Sr2FeH6 (Fm-3m) was studied in DFT (r2SCAN), where its magnetic moment equals 0.0 μB per atom.
Within DFT (r2SCAN), Cr5B2P (I4/mcm) (remark: the magnetic order is undecided) is found to have a magnetic moment of 0.5 μB per atom.